DFT results

RbMgH2F [P4/mmm, tetragonal] by r2SCAN -> min. optical phonon freq. at Γ (imag. as negative) 165.0 cm-1, direction-averaged optical dielectric constant 2.858, polarization-averaged long-wavelength refractive index 1.691, optical birefringence (extraordinary minus ordinary) -0.079
SnZrSe3Te [P3m1, trigonal] by r2SCAN+rVV10 -> min. optical phonon freq. at Γ (imag. as negative) 22.69 cm-1
Sc2ZrO [Cmmm, orthorhombic] by SevenNet-0 (machine-learned potential) (remark: doubtful: it relaxed to a cell whose proportions differ from the given one's by over 8%) -> min. optical phonon freq. at Γ (imag. as negative) 125.2 cm-1
ordered Ga0.75Al0.25As0.25Sb0.75 [P3m1, trigonal] by PBEsol -> min. optical phonon freq. at Γ (imag. as negative) 36.54 cm-1
Sn3SeS5 [P3m1, trigonal], +0.75% biaxial strain in the (0001) plane by rVV10 -> min. optical phonon freq. at Γ (imag. as negative) 23.85 cm-1
VCoGe [P63/mmc], -1.6% biaxial strain in the (0001) plane by PBEsol -> min. optical phonon freq. at Γ (imag. as negative) -35.38 cm-1
Ga2AlP2As [P-3m1], on the lattice of In2AlP2As by HSE06 -> min. optical phonon freq. at Γ (imag. as negative) -85.44 cm-1
ordered Cd0.5Zn0.5PbAs2 [I-4, tetragonal], on the lattice of CdZnPb2Sb4 by PET-OMAD-S (machine-learned potential) -> min. optical phonon freq. at Γ (imag. as negative) 45.43 cm-1
ordered WGe0.5Si1.5 [P4mm, tetragonal] by PBEsol -> min. optical phonon freq. at Γ (imag. as negative) 132.1 cm-1, phonon contribution to the basal-plane electrical resistivity at 300 K 16.49 uOhm cm, phonon contribution to the c-axis resistivity at 300 K 10.34 uOhm cm, electron-phonon mass enhancement parameter λ 0.106, mean free path of electrons at 300 K 33.69 nm
CuAl4Si [I4_1/amd, tetragonal] by SevenNet-0 (machine-learned potential) -> min. optical phonon freq. at Γ (imag. as negative) 104.7 cm-1
TiCuIn [P6_3mc, hexagonal], on the lattice of HfCuIn by HSE06 -> min. optical phonon freq. at Γ (imag. as negative) 78.20 cm-1
niobium digermanide [I4/mmm, tetragonal] by PET-OMat-S (machine-learned potential) -> min. optical phonon freq. at Γ (imag. as negative) 144.9 cm-1
L10 iron platinum by EAM (force field) -> min. optical phonon freq. at Γ (imag. as negative) 160.7 cm-1
ordered In0.25Al0.75Sb0.5P0.5 [P3m1, trigonal], +1% uniaxial strain along [1-100] by PBEsol -> min. optical phonon freq. at Γ (imag. as negative) 38.21 cm-1
MnAu2 [I4/mmm, tetragonal] by MACE-MPA-0 (machine-learned potential) -> min. optical phonon freq. at Γ (imag. as negative) 95.45 cm-1
LuHOSe [P21/m] by MACE-MPA-0 (machine-learned potential) -> min. optical phonon freq. at Γ (imag. as negative) 63.44 cm-1